Computed values

HfTaFe4(0001) (space group P-3m1, No. 164) was studied in RPBE, where its energy of oxygen adsorption with the revised Perdew–Burke–Ernzerhof (RPBE) functional equals -2.093 eV.

perovskite YGaO3 (space group Pnma) was studied in HSE06, where its computed band gap equals 5.92 eV.

Fe at an interstitial site in polar orthorhombic ZrO2 was studied in the study of a defect (r2SCAN, against HSE06's band edges), where its energy of formation of the defect with the Fermi energy at the gap centre, in the growth limit that favours it equals 2.90 eV and its energy to form the interstitial from its elemental reservoir at a mid-gap Fermi level equals 2.90 eV.

Ho3ScO6 (space group Ia-3, No. 206) was studied in HSE06 (remark: 4f moments left out), where its magnetic moment per atom equals 0.00 μB/atom.

Within r2SCAN+rVV10, Na2Zn2Se3(11-1) (space group C2/c, No. 15) is found to have a surface formation energy of 0.47 J m⁻².

Mn2FeGa3(010) (space group Cmce, No. 64) was studied in r2SCAN, where its surface formation energy equals 1.43 J m⁻².

black P (space group Cmce, No. 64) was studied in HSE06, where its computed band gap equals 0.40 eV. As measured, it has a band gap of 0.3 eV (A17).

Within r2SCAN, Cu6Ge(11-20) (space group R-3, No. 148) is found to have a work function of 4.41 eV.

Within PBEsol, Ti2Sn (space group I4/mcm, No. 140) is found to have a density ρ of 6.36 g/cm³, an E_hull (compound itself excluded from the hull) of 216 meV/atom and a DOS at E_F of 0.57 per eV per atom.

Within r2SCAN, Y36Mo5TeO72 (space group P-1, No. 2) is found to have an average volume per atom of 13.5 Å3/atom.

Ca2OsAl3(10-10) (space group P63/mmc, No. 194) was studied in r2SCAN, where its work function equals 2.79 eV.

MgAg4In (space group C2/m) was studied in r2SCAN, where its B_0 equals 86 GPa.

Ga incorporated on the Ca sublattice in Ca11Al14O32 (space group C2, No. 5) was studied in the study of a defect in HSE06 (with r2SCAN's lattice and size correction), where its donor level below the CBM (HSE06) equals 1.50 eV, its HSE06 defect acceptor level above the VBM equals 3.44 eV and its HSE06 trap depth of the deepest defect level, relative to the nearest band edge equals 1.50 eV.

Within r2SCAN, from the Fermi surface, Fe2Al3 (space group I4/mmm) is found to have an average plasma frequency of 2.97 eV.

Within r2SCAN, SrTiSi3O9(11-20) (space group P-6c2, No. 188) is found to have a valence band maximum below the vacuum level of 7.34 eV.

Within r2SCAN, Pd5InSe2(001) (space group I4/mmm, No. 139) is found to have a work function of 5.12 eV.

Pt5ZnGa2 (space group Cmmm, No. 65) was studied in r2SCAN, where its average energy of a set of vacancies equals 0.82 eV.

rock-salt BaTe (space group Fm-3m, No. 225) was studied in the study of doping limits (r2SCAN, against HSE06's band edges), where its n-type Fermi-level limit below E_C equals -1.38 eV, its p-type Fermi level limit above E_v equals -0.33 eV and its lower of the two doping limits, each measured into the gap from its band edge equals -1.38 eV.

TiGeTe6 (space group C2/m, No. 12) was studied in r2SCAN+rVV10, where its density ρ equals 6.18 g/cm³, its E_hull (compound itself excluded from the hull) equals -13 meV/atom and its E_coh per atom equals 3.34 eV per atom. When TiGeTe6 (monoclinic) is measured, the density is 6.39 g/cm³ (single crystal, 113 K, X-ray density).

Within r2SCAN, V2WOs (space group Fm-3m) is found to have a magnetic moment per atom of 0.00 μB/atom.

Within HSE06, Hf3SnO8 (space group P-1, No. 2) is found to have a computed band gap of 4.99 eV.

Ta5W3(110) (space group P4/mmm, No. 123) was studied in r2SCAN+rVV10, where its work function equals 4.95 eV.

ordered Mg0.8Cd0.2S(11-20) (space group P3m1, No. 156) was studied in the study of adsorption in HSE06+D4 (starting from r2SCAN+rVV10's structures), where its ΔE_ads(CO) at the HSE06-D4 level equals -0.56 eV.

Within r2SCAN, In4SbTe3 (space group I4/mmm, No. 139) is found to have a shear modulus G of 23 GPa and an elastic modulus of 61 GPa.